Computed values

crystal & case & method & remark & energy of the proposed path's top above the adsorbed reactant [eV] & energy of the proposed path's top above the separately adsorbed products [eV] \\
\hline
the reaction CO2* → CO* + O* on Mo(110) precovered with 7.1 CO per nm² & 1.12 nm² cell & optB88-vdW//rev-vdW-DF2 & the same calculation in rev-vdW-DF2 missed its lab check on clean surfaces' barriers; no saddle, as the path falls straight to the products & 0.06 & 1.62 \\